DFT results

Calculations on Co$_{6}$LiP$_{4}$ in P$\bar{6}$m2, #187 with r²SCAN yield a near-Fermi-level density of states (DOS, window half-width ≈ 0.4 eV) of 0.520 states/eV per atom.
With HSE, we obtain for MgMo$_{2}$O$_{4}$ in Fd$\bar{3}$m, #227 a near-Fermi-level density of states (DOS, window half-width ≈ 0.4 eV) of 0.340 states/eV per atom.
With DFT-LDA, we obtain for B$_{4}$NbV in Pmma, #51 (2/2 superlattice) a near-Fermi-level density of states (DOS, window half-width ≈ 0.4 eV) of 0.439 states/eV per atom.
With AM05, we obtain for Co$_{2}$MnMo in P4/mmm, #123 a near-Fermi-level density of states (DOS, window half-width ≈ 0.4 eV) of 0.910 states/eV per atom, a near-E$_{F}$ spin polarization of 1.04 % and a highest spin magnetic moment among all atomic sites of 1.333 μ_B.
With r²SCAN-L, we obtain for ordered Sr$_{0.5}$Ca$_{0.5}$Sb$_{2}$ in P$\bar{1}$, #2 a near-Fermi-level density of states (DOS, window half-width ≈ 0.4 eV) of 0.289 states/eV per atom and a mixing enthalpy with respect to P21/m SrSb$_{2}$ and P21/m CaSb$_{2}$ of 8.482 meV atom⁻¹.
With rev-vdW-DF2, we obtain for ScCo2Cd in C2/m a near-Fermi-level density of states (DOS, window half-width ≈ 0.4 eV) of 1.159 states/eV per atom, a near-E$_{F}$ spin polarization of -47.00 % and a highest spin magnetic moment among all atomic sites of 0.470 μ_B.
Calculations on Nb2MoCN2 in Amm2 with DFT-LDA yield a near-Fermi-level density of states (DOS, window half-width ≈ 0.4 eV) of 0.224 states/eV per atom.
With OFR2, we obtain for Ag$_{4}$Br$_{2}$KN in R$\bar{3}$m, #166 a near-Fermi-level density of states (DOS, window half-width ≈ 0.4 eV) of 0.176 states/eV per atom.
With WC, we obtain for δ-NNb a near-Fermi-level density of states (DOS, window half-width ≈ 0.4 eV) of 0.461 states/eV per atom.
Calculations on α′-Ag$_{3}$In in Pm$\bar{3}$m, #221 with r²SCAN-L yield a near-Fermi-level density of states (DOS, window half-width ≈ 0.4 eV) of 0.318 states/eV per atom.
Calculations on Ba$_{2}$CaMg$_{2}$Sr$_{7}$ in I4mm, #107 with r²SCAN yield a near-Fermi-level density of states (DOS, window half-width ≈ 0.4 eV) of 1.219 states/eV per atom, a Γ-point frequency of the computational cell's topmost phonon branch of 171.5 cm-1 and a mixing enthalpy with respect to P4/mmm BaCa$_{4}$Mg and P4/mmm BaSr$_{4}$Mg of 2.08 meV atom⁻¹.
With HSE, we obtain for Ag$_{3}$Al$_{4}$Zn$_{5}$ in Cm, #8 a near-Fermi-level density of states (DOS, window half-width ≈ 0.4 eV) of 0.193 states/eV per atom.